Calculated properties

Crystal & Space group & Method & Remark & Result \\
\hline
monoclinic Y$_2$CrTcSi$_2$C & #8 & r²SCAN & - & theoretical bandgap 0.00 eV \\
monoclinic Li$_4$MnSn$_2$Se$_7$ & #9 & r2SCAN+rVV10 & - & single-crystal elastic constant C11 55.0 GPa; single-crystal elastic constant C12 23.5 GPa; single-crystal elastic constant C13 28.7 GPa; single-crystal elastic constant C22 46.6 GPa; single-crystal elastic constant C23 23.0 GPa; single-crystal elastic constant C33 49.1 GPa \\
Sr4Al6WO16 & I-43m & r²SCAN & - & average partial charge on strontium by Bader partitioning 1.67 e; average partial charge on aluminum by Bader partitioning 2.57 e; average partial charge on tungsten by Bader partitioning 2.90 e; average partial charge on oxygen by Bader partitioning -1.56 e \\
orthorhombic BaRhPt & #74 & r²SCAN & - & real part ε$_1$ of the complex permittivity for 633 nm light -5.2; absorptive part ε$_2$ of the complex permittivity for 633 nm light 21 \\
MgAu4Ge & C2/c & r²SCAN & - & theoretical bandgap 0.00 eV \\
orthorhombic ordered CaGa$_{0.5}$Al$_{1.5}$ & #25 & r²SCAN & - & incompressibility 44 GPa \\
Ag3Mg2SbO6 & P3112 & r²SCAN & - & band-gap shift per unit pressure 17.0 meV/GPa; theoretical dE_g/d ln V -1.98 eV; theoretical change in the smallest direct energy gap per unit volumetric strain -2.20 eV; bulk modulus −V(∂P/∂V) 117 GPa \\
monoclinic Na$_2$TbHoS$_4$ & #10 & r²SCAN & - & electron effective mass along a direction 4° from [100] 0.50 m₀; conduction-band effective mass along b 0.51 m₀; conduction-band effective mass at 4° from the normal to the (001) plane 0.74 m₀ \\
triclinic CuC$_5$N$_2$H$_5$I & #2 & r2SCAN+rVV10 & - & magnitude of C$_Q$(I) 447 MHz; frequency of the uppermost I NQR line 130 MHz \\
UP2Se6 & P42/m, No. 84 & r2SCAN+rVV10 & - & atomic volume 28.2 Å3/atom \\
cubic AgCu$_3$Mn$_4$O$_{12}$ & #204 & r2SCAN+U & - & η$_Q$(Mn) 0.00; magnitude of C$_Q$(Mn) 1.66 MHz; frequency of the uppermost Mn NQR line 0.498 MHz; electric field gradient V$_{zz}$ at O -7.74 ×10²¹ V/m²; η$_Q$(O) 0.88; magnitude of C$_Q$(O) 4.79 MHz \\
rhombohedral Ta$_2$V$_3$Si & #166 & r²SCAN & metallic, and in good metals electrons carry most of the heat & B/G ratio 2.40; longitudinal elastic wave velocity (v$_l$) 5.59 km/s; transverse wave speed c$_T$ 2.89 km/s; average speed of sound 3.24 km/s; Debye temperature θ$_D$ 395 K; minimum lattice thermal conductivity 1.1 W/(m K) \\